Calculated properties

DD-PBE0 run on single F-for-O substitution in a low-density model of amorphous InGaZnO4 at 5.53 g/cm³, at an O site originally bonded to Ga at 1.90 Å, Zn at 2.02 Å, In at 2.11 Å, Zn at 2.12 Å, Fermi level at the conduction band minimum, against ½F2 and ½O2 (remark: a learned potential made the glass; not checked against measurements; one site in one model) finished: charged-state formation energy (q = +1) = -0.35 eV
r2SCAN run on Si dangling bond bonded to two C atoms and one N atom near the interface between nitrided SiO2 and 4H-SiC(11-20), 0.6 Å into the 4H-SiC from interface 1, total charge 0, reaction: Si• + H2 → Si-H + H (remark: one path at one site in one model; a doubtful saddle; no saddle lies above both ends; the same calculation in HSE06 missed its lab check) finished: transition-state energy relative to the isolated neutral dangling bond and gas-phase H2 = 0.70 eV